Simulation summary

Within HSE06 on r2SCAN geometries, a Zn atom (bonded to 4 O at 1.88 to 2.27 Å) in a-InGaZnO4 at a low density of 4.75 g/cm³ (no defects, quench #5) (remark: such values missed their lab check; a learned potential made the glass) is found to have a quadrupole coupling C_Q of ⁶⁷Zn of -32.5 MHz.

Bis(cyclopentadienyl)dimethylhafnium adsorbed on a full inhibitor layer of ethanol (bound by EtOH → C2H5O* + ½ H2; 6.7 per nm²), less one molecule per cell, on bare (110) face of tungsten (A = 1.48 nm² per cell) was studied in r2SCAN+rVV10 (remark: the reference layer relaxed to a lower form), where its shortest distance from the molecule's Hf to an inhibitor's H equals 3.27 Å, its height of the precursor's Hf above the undisturbed layer's top heavy atom equals 3.2 Å and its net Bader charge of the adsorbed molecule equals 0.01 e.

A surface Al atom (bonded to 3 N, and to F of the adsorbate; 0.1 Å above the adsorbate-free surface's top heavy atom) beside reacted CF2 (split into CF (on Al and N) and F (on Al)) on bare AlN(10-10) surface (θ = 1.08 nm⁻²) was studied in PBEsol ΔSCF on r2SCAN+rVV10 geometries (remark: its lab check passed, but had no case like this; its calibration, in a metal, may not carry over; other products may be lower), where its core-level Al 2p3/2 binding energy (from the vacuum level of the adsorbate-free surface, calibrated to one measured line) equals 78.30 eV.

Within r2SCAN+rVV10, the etch step (*O)2Si(CH3)2 + HCl(g) → (*O)SiCl(CH3)2 + *OH (HCl breaking the Si-O back bond) on a-SiO2 with 4.1 Si-CH3 groups/nm² (Si center, neighbors before reaction O (1.64 Å), O (1.65 Å), C (1.84 Å) and C (1.85 Å), scission of the 1.65 Å bond, 1.45 nm² cell) (remark: one patch of a glass that a learned potential made; one site of one small amorphous model; charges from the smooth valence density) is found to have a Bader charge of the reacting O atom at the transition state of -1.53 e, a Bader charge of the reacting Si atom at the transition state of 2.88 e, a Bader charge of the reacting Cl atom at the transition state of -0.74 e and a Bader charge of the reacting H atom at the transition state of 0.68 e.

the gas-phase reaction NbOI3 → NbOI2 + I was studied in a collision-limit estimate on CCSD(T)//PBE0-D3(BJ) (remark: not checked against measurements), where its log10 of an upper bound on the high-pressure rate constant in s⁻¹ (200 °C) equals -14.9, its log10 of an upper bound on the high-pressure rate constant in s⁻¹ (300 °C) equals -9.2 and its log10 of an upper bound on the high-pressure rate constant in s⁻¹ (400 °C) equals -5.3.

Within ωB97M-V//ωB97X-D3(BJ), gaseous HfCp(OMe) (name: (cyclopentadienyl)(methoxo)hafnium) is found to have a Hf 5d share of the extra electron's orbital in the relaxed anion of 76 %, a C 2p share of the extra electron's orbital in the relaxed anion of 13 %, a Hf 6s share of the extra electron's orbital in the relaxed anion of 6 % and a root-mean-square radius of the extra electron's orbital in the relaxed anion of 1.8 Å.

Within r2SCAN+rVV10//rev-vdW-DF2, zinc bromide in No. 142 (remark: not checked against measurements) is found to have a harmonic free energy of formation at 200 °C (from solid Zn and Br2 gas at 1 bar) of -0.957 eV/atom, a harmonic free energy of formation at 300 °C (from solid Zn and Br2 gas at 1 bar) of -0.906 eV/atom and a harmonic free energy of formation at 400 °C (from solid Zn and Br2 gas at 1 bar) of -0.856 eV/atom.

a free-standing (11-20) film of 14 cation layers cut from wurtzite (P63mc) ZnO (bare) was studied in r2SCAN+rVV10 (remark: not checked against measurements), where its spacing between cation layers 7 and 8 (counted from the surface, mean of both faces) equals 1.610 Å.

Within ωB97M(2) with measured sublimation enthalpies, the reaction Ru(acac)3(g) + 12 O2(g) → Ru(s) + 15 CO2(g) + 21/2 H2(g) (acac: acetylacetonate) (remark: the same calculation in ωB97M-V missed its lab check) is found to have a reaction enthalpy at 298 K of -49.03 eV.

Within transition-state theory on PBE0-D3(BJ) on r2SCAN+rVV10 geometries, one NH3 molecule in Si27C18O45H54 supercell representing low-k OSG (SiCOH) with 2 terminal methyls per 3 Si (remark: not checked against measurements; the glass is a bond-switching model; uncertain by an order of magnitude or more; a real film may be far more permeable; in some cells a lower path may be missing, or what the saddle joins is unconfirmed, or the barrier is only a lower bound for its path, or the top is approximate, as no saddle converged) is found to have a log10 of the permeability in mol/(m s Pa) (dilute gas, 25 °C, median over 5 cells) of -15.9, a log10 of the permeability in mol/(m s Pa) (dilute gas, 200 °C, median over 5 cells) of -15.5 and a log10 of the permeability in mol/(m s Pa) (dilute gas, 400 °C, median over 5 cells) of -15.3.

Within rev-vdW-DF2//r2SCAN+rVV10, the removal of one surface atom as CuO(g) on O-covered Cu(111) at a coverage of 6.1 O atoms/nm², starting from the clean surface (surface area of 0.66 nm² per cell) (remark: not checked against measurements; an upper bound) is found to have a removal energy (at the easiest site found, with any ligands taken from the surface) of 5.21 eV.

The reaction Hf(SCH3)2* + F* + CH3SH(g) → Hf(SCH3)3* + HF(g) at a top Hf atom (originally bonded to 6 F) on HfF4(100) (1.52 nm² cell) was studied in HSE06-D3(BJ)//r2SCAN+rVV10 (remark: not checked against measurements; a state may be metastable), where its reaction energy of the ligand's uptake equals 0.69 eV.

Within ωB97X-D3(BJ), gaseous ZrF2(OH)2⁺ (doublet, cation of: difluorodihydroxozirconium) is found to have a lowest Hirshfeld spin population on one hydroxo ligand of 0.04 and a highest Hirshfeld spin population on one hydroxo ligand of 0.95.

Within r2SCAN ΔSCF on r2SCAN+rVV10 geometries, a surface Al atom (bonded to 5 O, and to O of the adsorbate; 1.8 Å below the adsorbate-free surface's top heavy atom) beside intact adsorbed Hf(OMe)4 on amorphous Al2O3 with 7.2 OH per nm² (coverage 0.90 per nm²) (remark: its lab check passed, but had no case like this; one small patch, and a learned potential made the glass; the surface is metastable, as it has a lower form; partly dissociated, with a bond stretched by over 18%; a bond of the surface opens) is found to have a core-level Al 2p3/2 binding-energy shift (relative to the substrate's own line) of 0.54 eV, an initial-state part of the Al 2p3/2 shift (relative to the substrate's own line) of 0.50 eV and a final-state (screening) part of the Al 2p3/2 shift (relative to the substrate's own line) of 0.04 eV.

Within r2SCAN + Boltzmann transport with a constant mean free path, L21 GaTaNi2 (relaxed using the r2SCAN functional) (remark: not checked against measurements; the lattice has imaginary phonons at 295 K in one or more functionals) is found to have a transverse orbital magnetoresistance Δρ/ρ (averaged over three axes, with field times mean free path at 100 T nm) of 0.56 %, a transverse orbital magnetoresistance Δρ/ρ (averaged over three axes, with field times mean free path at 1000 T nm) of 34 %, a longitudinal orbital magnetoresistance Δρ/ρ (averaged over three axes, with field times mean free path at 100 T nm) of 0.18 % and a longitudinal orbital magnetoresistance Δρ/ρ (averaged over three axes, with field times mean free path at 1000 T nm) of 3.5 %.

an isolated Cu atom adsorbed on the basal plane of single-layer 1T-HfS2 was studied in r2SCAN+rVV10 (remark: may depend on the cell and k-mesh), where its distance to the nearest S atom (at its lowest site) equals 2.20 Å, its height above the clean surface's outermost atom (at its lowest site) equals 0.50 Å, its Bader charge (at its lowest site) equals 0.49 e and its magnitude of its Hirshfeld spin moment (at its lowest site) equals 0.01 μB.

Within optB88-vdW//rev-vdW-DF2, the reaction Ta((CH3)3CN)(NH3)* → Ta((CH3)3CNH)(NH2)* on N-terminated ε-TaN(10-11) (remark: this method puts whole depositions too far uphill) is found to have a reaction energy (each species adsorbed separately) of -0.63 eV.

Within PBEsol, Cu interstitial migration in alpha-quartz germanium dioxide in No. 152 (path: the lowest for long-range travel along one line, charge +1) (remark: not checked against measurements) is found to have a migration barrier of 0.23 eV, a migration volume (positive if pressure raises the barrier) of 2.3 Å³, a slope of the migration barrier with tensile biaxial strain in the (001) plane of -13 meV/%, a slope of the migration barrier with tensile strain under uniaxial stress along [100] (minimum over orientations) of -19 meV/% and a slope of the migration barrier with tensile strain under uniaxial stress along [100] (maximum over orientations) of 8 meV/%.

Within r2SCAN on r2SCAN+rVV10 geometries, a surface F atom (bonded to Hf; 0.5 Å below the adsorbate-free surface's top heavy atom) beside intact adsorbed RuO4 on fluorinated monoclinic HfO2(-111), with 18.3 F per nm² (coverage 0.76 per nm²) (remark: the surface is metastable, as it has a lower form; a bond of the surface opens) is found to have a Bader charge of F (ground state) of -0.68 e and a Bader charge of F (with the core hole, counting its charge) of 0.04 e.

Within transition-state theory on rev-vdW-DF2//r2SCAN+rVV10, the reaction [C2F3O2]* + MoO2Cl2 → Cl* + [C2F3O2]MoO2Cl at a full inhibitor layer of CF3COOH (bound by CF3COOH + NH2* → C2O2F3* + NH3; 3.4 per nm²), less one molecule per cell, on amorphous Si3N4, surface groups: 4.3 NH2/nm² + 4.3 NH/nm² (1.16 nm² periodic slab, gas held at 10 Pa) (remark: not checked against measurements; its edge-sharing tetrahedra may be unusually reactive; one patch of a glass that a learned potential made; the slab has a lower form; with estimated vibrations) is found to have a log10 of the net rate per site in s⁻¹, ignoring competing reactions (250 °C) of -12.1, a log10 of the net rate per site in s⁻¹, ignoring competing reactions (400 °C) of -9.6 and a log10 of the net rate per site in s⁻¹, ignoring competing reactions (550 °C) of -8.0.

The initial uptake of tetrakis(dimethylamido)hafnium with no inhibitor on bare W(110) versus 4H-SiC(0001), with one OH on each top Si atom (precursor pressure of 10 Pa) was studied in transition-state theory on r2SCAN+rVV10 (no better than guessing on published processes) (remark: this method missed its lab check on sticking probabilities; first steps on ideal surfaces, not a film's selectivity; this approach missed its lab check on selectivity; uptake on W(110) may be too high; uptake on hydroxylated SiC may be too high), where its log10 of the uptake rate on W(110) over that on hydroxylated SiC (150 °C) equals 0.0, its log10 of the uptake rate on W(110) over that on hydroxylated SiC (250 °C) equals 0.4 and its log10 of the uptake rate on W(110) over that on hydroxylated SiC (350 °C) equals 2.0.

Within harmonic transition-state theory on r2SCAN+rVV10//rev-vdW-DF2, the reaction cyclo[CH(Si)CHCHCHCH]* → (Cp)* + Si* on Si-terminated MnP-type RhSi(011) (axes b < a < c) (remark: the same calculation in rev-vdW-DF2 missed its lab check on barriers) is found to have a log10 of the forward rate constant in s⁻¹ (200 °C) of 9.0, a log10 of the forward rate constant in s⁻¹ (300 °C) of 9.8, a log10 of the forward rate constant in s⁻¹ (400 °C) of 10.4 and a log10 of the backward rate constant in s⁻¹ (300 °C, per site at unit coverages) of 8.4.

the third transition state in the aqueous cleavage of the Ge-Si bond of GeH(GeH3)2-SiH3 (a cluster model of SiGe) by F⁻ (3 further explicit waters, etchant at 1 mol/L, direct path with no adduct; at this point: H transfer) was studied in ωB97M-V/SMD//B3LYP-D4, where its intrinsic atomic orbital charge on the central Ge equals 0.58 e and its intrinsic atomic orbital charge on the leaving Si equals -0.06 e.

Within transition-state theory on r2SCAN+rVV10, the reaction O-H* + Hf(NMe2)4 → O-Hf(NMe2)3* + HNMe2 (Hf(NMe2)4 = tetrakis(dimethylamido)hafnium) at a full inhibitor layer of trimethoxy(propyl)silane (bound by Si(nPr)(OMe)3 + H* → SiC5H13O2* + CH4O; 1.6 per nm²), less one molecule per cell, on amorphous Ta2O5 with 4.7 OH per nm² (1.27 nm² cell, gas at 10 Pa) (remark: not checked against measurements; a higher saddle may lie on the way; an unconfirmed saddle; one patch of a glass that a learned potential made; the slab has a lower form; with estimated vibrations) is found to have a log10 of the reverse rate constant in s⁻¹ (250 °C) of -1.0 and a log10 of the reaction probability per collision (250 °C) of -0.7.

the fourth intermediate in the aqueous cleavage of the Si-N bond of Si(NH2)3-NHSiH3 (a cluster model of silicon nitride) by HF with HCl (3 further explicit waters, etchant at 1 mol/L, its parts already together, associative path; at this point: adduct) was studied in B3LYP-D4/C-PCM, where its Si-N distance (bond to the leaving group) equals 1.928 Å.

AlAu2Hf3 in No. 227 (relaxed using the r2SCAN functional) was studied in LAK + Boltzmann transport with a constant mean free path (remark: not checked against measurements), where its transverse orbital magnetoresistance Δρ/ρ (averaged over three axes, with field times mean free path at 100 T nm) equals 7.3 %, its transverse orbital magnetoresistance Δρ/ρ (averaged over three axes, with field times mean free path at 1000 T nm) equals 150 %, its longitudinal orbital magnetoresistance Δρ/ρ (averaged over three axes, with field times mean free path at 100 T nm) equals 3.3 % and its longitudinal orbital magnetoresistance Δρ/ρ (averaged over three axes, with field times mean free path at 1000 T nm) equals 30 %.

Within r2SCAN+rVV10//rev-vdW-DF2, SiHOCH(CH2N(CH3)2)(CH3) adsorbed at the δ-Ni2Si(100) facet terminated by nickel atoms (cell edges ordered b < a < c) (remark: the same calculation in rev-vdW-DF2 missed its lab check) is found to have a formation energy (against CH4(g), NH3(g), H2O(g), SiH4(g) and H2(g)) of 1.86 eV.

Within harmonic transition-state theory on optB88-vdW//rev-vdW-DF2, SiI3CH2CHCH2* ⟶ SiI2CH2CHCH2* + I* at the Si-terminated (011) facet of PtSi (lattice constants b < a < c) (remark: the same calculation in rev-vdW-DF2 missed its lab check on barriers; the barrier may be too low, as DFT didn't follow the whole path) is found to have a log10 of the forward rate constant in s⁻¹ (200 °C) of 8.8, a log10 of the forward rate constant in s⁻¹ (300 °C) of 9.5, a log10 of the forward rate constant in s⁻¹ (400 °C) of 10.0, a log10 of the backward rate constant in s⁻¹ (300 °C, per site at unit coverages) of -2.2 and a log10 of the reaction probability per collision from the gas (300 °C) of 0.0.

Yb-doped wurtzite AlN with Yb on 16.7% of cation sites (zero pressure, one Al40Yb8N48 SQS) was studied in r2SCAN+rVV10, where its static permittivity perpendicular to c (at fixed strain) equals 8.67 and its static permittivity along c (at fixed strain) equals 10.84.

Within HSE06-D3(BJ)//r2SCAN+rVV10, the reaction Ga (adatom) + Si (top layer) → Ga (top layer) + Si (adatom) (an adatom's exchange into the top layer) on clean strained Si(001)-(2×1), ε_∥ = +1.5% (A = 2.44 nm² per surface cell) (remark: not checked against measurements; a bare dimer is flat rather than buckled in some state; its electronic state is in doubt; on this stretched face a flat dimer may be lower) is found to have an activation barrier of 1.25 eV, a reverse barrier of 0.75 eV and an overall barrier (largest rise from any state to a later one) of 1.42 eV.

wurtzite-type GaN with magnesium substituted on 12.5% and silicon on 12.5% of the cation sites (zero pressure, one Ga36Mg6Si6N48 SQS) was studied in r2SCAN (remark: not checked against measurements), where its static permittivity perpendicular to c (at fixed strain) equals 9.66 and its static permittivity along c (at fixed strain) equals 10.64.

Within rev-vdW-DF2, a parallel bilayer of MoSe2 on WSe2 midway between AbA BcB and AbA CaC stacking (sites bottom → top, anions uppercase, strained to one lattice, vertical D-field applied and quoted as D/ε_0, + = up, ions fixed) (remark: not checked against measurements) is found to have an energy relative to AbA BcB stacking at 2 V/nm of 16.82 meV per unit cell.